DFT results

HSE06 predicts that Ba3MnO4 (space group R-3c) has a calculated E_gap of 1.61 eV.